TASK predicts that a CdZn2SeTe2(1 0 0) slab [I-4m2] (6.4 Å film) has an IP of 5.39 eV.
r2SCAN predicts that the (110) surface of Heusler HfPd2Al [Fm-3m] (9.0 Å film) has a nearest-neighbor distance averaged over all atoms of 2.679 Å, an extent of the slab's atomic coordinates along the surface normal of 6.872 Å and a shortest interatomic distance of 2.643 Å.
PBEsol predicts that the (100) surface of LaFeCN [P4/nmm] (3.6 Å film) (remark: doubtful) has an electronic density of states near the Fermi level (within about 0.2 eV) of 0.591 states/eV per atom.
PBEsol predicts that Pd8Cu3 [C2/m] has an electronic density of states near the Fermi level (within about 0.4 eV) of 1.256 states/eV per atom.
PET-OMAD-S (machine-learned potential) predicts that a GaAlSSe2(0 1 0) slab [Cc] (5.7 Å film) has a γ_surf of 0.35 J m-2.
r2SCAN+rVV10 predicts that a neutral Sc vacancy (6-fold site) in Sc3AlO6 [C2/m] (40-atom cell, from the pure elements) (remark: doubtful: it includes the strain energy of another functional's geometry) has a formation enthalpy of 12.95 eV.
HSE06+D3(BJ) predicts that a neutral P monovacancy (next to 4 Al) in GaAl2P3 [P3m1] (24-atom cell) (remark: doubtful: the k-mesh, or the interpolation on it, may be too coarse) has a calculated width of the largest electronic gap close to E_F of 0.909 eV, a net μ_spin per cell of 0.500 μ_B and a highest spin moment of any atom of 0.037 μ_B.
PBEsol predicts that a Ni-on-Cu substitution in TiCu2Al [Fm-3m] (1 in 16) has an electronic density of states near the Fermi level (within about 0.4 eV) of 0.429 states/eV per atom.
r2SCAN gives Nb substituting for Pd in TiPdGe [P-62m] (5.56% Nb) a cell length a of 6.688 Å, a c-axis lattice parameter of 3.626 Å, a ⟨d_NN⟩ (dopant site, 4-fold coordination) of 2.648 Å and a ΔV_atom/V_atom of 0.341 %.
HISS gives an Ag-on-Ni substitution in FePt2Ni [P4/mmm] (1 in 8) (remark: doubtful: the run may have ended in a false, metastable or unconverged electronic or spin state) an electronic density of states near the Fermi level (within about 0.4 eV) of 0.251 states/eV per atom, a spin polarisation in the vicinity of the Fermi level of -26.83 %, a net μ_spin per cell of 42.23 μ_B and a highest spin moment of any atom of 3.760 μ_B.
OFR2 predicts that CdLaPd [P-62m] has an electronic density of states near the Fermi level (within about 0.4 eV) of 0.686 states/eV per atom.
r2SCAN+D3(BJ) predicts that a neutral Sb-on-As antisite in Sb3AsTe3 [C2/m] (42-atom cell) has an average nearest-neighbor outward relaxation at the defect site of 0.118 Å and a largest host-atom relaxation distance of 0.123 Å.